Computed values

- SrPt2SiAl (I-4m2): MACE-MPA-0 (machine-learned potential) (remark: without LO-TO splitting) highest Γ-point phonon frequency 293 1/cm
- wurtz-kesterite Ag2S4SiZn, uniaxial strain ε = -2% along [001]: r²SCAN (remark: without LO-TO splitting) highest Γ-point phonon frequency 521 1/cm
- RhCuGa2 (I-4m2): r²SCAN (remark: without LO-TO splitting) highest Γ-point phonon frequency 214 1/cm
- CoNi4Pd (No. 65), (001) biaxial strain, ε∥ = +2.25%, ε⊥ = 0: PET-OMat-S (machine-learned potential) (remark: without LO-TO splitting) highest Γ-point phonon frequency 237 1/cm
- FeGaHfIr (No. 216): MACE-MPA-0 (machine-learned potential) (remark: without LO-TO splitting) highest Γ-point phonon frequency 170 1/cm
- CuInSTe (No. 24): MACE-MPA-0+D3(BJ) (machine-learned potential) (remark: without LO-TO splitting) highest Γ-point phonon frequency 275 1/cm
- ordered Ga0.4Al0.6As (No. 8): GGA-PBEsol (remark: without LO-TO splitting) highest Γ-point phonon frequency 363 1/cm
- Be3MgS2Te2 (No. 38): r²SCAN (remark: without LO-TO splitting) highest Γ-point phonon frequency 547 1/cm
- Au2BaSn2 (No. 139), [110]–[001] shear strain: +1.5%: HSE (remark: without LO-TO splitting) highest Γ-point phonon frequency 135 1/cm
- NiZn2 (No. 164): PET-OMat-S (machine-learned potential) (remark: without LO-TO splitting) highest Γ-point phonon frequency 233 1/cm
- Cu2F6Sr (No. 162): PET-OMat-S (machine-learned potential) (remark: without LO-TO splitting) highest Γ-point phonon frequency 409 1/cm
- OPb (No. 62), (100) in-plane biaxial strain of -3%: rVV10 (remark: without LO-TO splitting) highest Γ-point phonon frequency 470 1/cm